Computed values

A C atom (bonded to 3 C) of intact adsorbed Pt(MeCp)Me3 on bare β-Si3N4 (0001) surface (coverage 0.67 × 10¹⁴ cm⁻²) was studied in PBEsol ΔSCF on r2SCAN+rVV10 geometries (remark: not checked against measurements; the surface is metastable, as it has a lower form; partly dissociated, with a bond stretched by over 18%; at best metastable, as a reacted form is lower), where its core-level C 1s binding-energy shift (relative to C bonded to 3 C and Pt in gaseous Pt(MeCp)Me3) equals 0.01 eV.

Within r2SCAN ΔSCF on r2SCAN+rVV10 geometries, a C atom (in a molecule with no bond to the surface; bonded to H and 2 N) of intact adsorbed imidazole on TMS-functionalized α-cristobalite SiO2(101) with 2.4 O-TMS and 2.4 OH per nm² (coverage 0.61 × 10¹⁴ cm⁻²) (remark: not checked against measurements; one of several forms of this termination) is found to have a core-level C 1s binding-energy shift (relative to C bonded to H and 2 N in gaseous imidazole) of -0.77 eV, an initial-state part of the C 1s shift (relative to C bonded to H and 2 N in gaseous imidazole) of 0.24 eV and a final-state (screening) part of the C 1s shift (relative to C bonded to H and 2 N in gaseous imidazole) of -1.01 eV.